DFT results

crystal  space group  case  theory  result
ZnBeSi2N4  Pc  -  optB86b-vdW  ρ 4.12 g/cm^3; formation energy ΔEcp relative to the most competing phases 28 meV/atom
Ca24Co5CrO36  P-3  -  r2SCAN+U  ρ 3.92 g/cm^3; formation energy ΔEcp relative to the most competing phases 43 meV/atom
PbMgGa2N4  I-42m  -  DD-r2SCANH with spin-orbit coupling  Eg^dir − Eg (DD-r2SCANH) 0.00 eV
BaPdBi  P-6m2  -  DFT (r2SCAN)  modulus of elasticity in shear 17 GPa; elastic modulus (E) 45 GPa
Sc3ZrO (111) surface  Cm  -  DFT (r2SCAN)  specific surface energy 1.52 J m⁻²
Mn6AlGe  P4/mmm  -  DFT (r2SCAN)  atomic volume 13.9 Å3/atom
CuNbTe2  P2_1/m  -  DFT (r2SCAN)  average surface energy of the equilibrium crystal shape 0.37 J m⁻²; Wulff area fraction of the main facet family 56 %; equilibrium morphology flatness 2.4; elongation of the Wulff polyhedron 1.16; ECS sphericity 0.76; energy of formation for a particle 5 nanometres in size -0.318 eV atom⁻¹
ScHf5N4  C2/m  -  DFT (LDA)  atomic volume 13.3 Å3/atom
LaMgAl4 (10-13) surface  P6/mmm  -  DFT (r2SCAN)  workfunction 3.84 eV
FeSn3  Cmce  -  DFT (r2SCAN)  maximum local magnetic moment 2.48 μB; magnetisation μ0M 0.29 T; Fermi-level spin polarization magnitude 7 %; energy of the lowest non-ferromagnetic order relative to the ferromagnetic state 5 meV per magnetic atom
SrNi2Sb2  I4/mmm  -  r2SCAN+rVV10  atomic volume 20.9 Å3/atom
Cs2NaAlP2  Ibam  -  r2SCAN+rVV10  calculated Eg 1.76 eV
RaSr7Al12O24Se2  R3m  -  DFT (r2SCAN)  calculated Eg 3.23 eV
CuCd2GaTe4  I-42m  -  hybrid DFT (HSE06)  atomic volume 31.4 Å3/atom
HgTeSe2  C2/m  neutral Te vacancy, Te-rich  r2SCAN+rVV10  formation energy E_f 0.64 eV
Tl3SbS3  R3m  -  DFT (r2SCAN)  formation enthalpy -0.43 eV atom⁻¹